First-principles data

Within r2SCAN meta-GGA, MnRuAs [P-62m] (remark: metallic, and in good metals electrons carry most of the heat) is found to have a bulk/shear modulus ratio of 2.31, a longitudinal sound velocity of 5.59 km s⁻¹, a transverse elastic wave velocity vt of 2.93 km s⁻¹, a Debye sound velocity vD of 3.28 km s⁻¹, a Debye temperature (ΘD) of 398 K and a minimum lattice contribution to the thermal conductivity of 1.1 W/(m·K).
Within r2SCAN+rVV10, K2SiSeS2 [C2/m] is found to have a mean atoms-in-molecules (AIM) charge on K of 0.83 e, a mean atoms-in-molecules (AIM) charge on Si of 2.57 e, a mean atoms-in-molecules (AIM) charge on Se of -1.33 e and a mean atoms-in-molecules (AIM) charge on S of -1.45 e.
Within r2SCAN+rVV10, Cs2AmCl4 [I4/mmm] is found to have a calculated direct gap Eg^dir of 0.84 eV and a calculated band-gap energy (incl. SOC) of 0.17 eV.
Within r2SCAN+rVV10, Y6C2N [C2/m] is found to have a compression modulus of 72 GPa.
Within r2SCAN+rVV10, CsPuBr2Cl6 [P-1] is found to have an E_form of -1.6 eV per atom.
Within r2SCAN meta-GGA, Nb4GaB2P [P-6m2] is found to have a DOS(EF) of 0.20 per eV per atom.
KSr2F6 [Immm] was studied in r2SCAN meta-GGA, where its magnitude of CQ(Sr) equals 17.6 MHz and its highest Sr NQR frequency equals 2.92 MHz.
Within r2SCAN meta-GGA, La2Ni4AsP3 [P-4m2] is found to have an As 4s-band center vs. EF (occupied states) of -11.67 eV, a number of 4p electrons per arsenic atom in filled states of 3.5, an As 4p-band center vs. EF (occupied states) of -4.46 eV, a number of 3p electrons per phosphorus atom in filled states of 3.7 and a P 3p-band center vs. EF (occupied states) of -4.18 eV.
Sc7Sn3N2 [I4/mmm] was studied in r2SCAN meta-GGA, where its unscreened Drude plasma energy equals 2.33 eV, its smallest principal Drude plasma energy ħω_p equals 1.47 eV, its lowest volume plasmon energy Ep equals 14.76 eV, its solar-weighted absorptance of an optically thick sample equals 53 %, its T_lum (film thickness 10 nm) equals 31 % and its hyperbolic spectral bandwidth Δ(ħω) equals 0.00 eV.
Within r2SCAN meta-GGA, PtCrO4 [I41md] is found to have a mean atoms-in-molecules (AIM) charge on Pt of 1.79 e, a mean atoms-in-molecules (AIM) charge on Cr of 2.05 e and a mean atoms-in-molecules (AIM) charge on O of -0.96 e.
Within r2SCAN meta-GGA, TaON [C2/m] is found to have a bulk/shear modulus ratio of 2.98, a longitudinal sound velocity of 6.32 km s⁻¹, a transverse elastic wave velocity vt of 3.04 km s⁻¹, a Debye sound velocity vD of 3.42 km s⁻¹, a Debye temperature (ΘD) of 428 K and a minimum lattice contribution to the thermal conductivity of 1.2 W/(m·K).
Within r2SCAN + spin-orbit coupling, LaMnAgSi2 [I-4m2] is found to have a MAE/V of -0.41 MJ/m³, a magnetocrystalline anisotropy energy of -0.25 meV per magnetic atom and a magnetization due to electron spin of 0.48 T.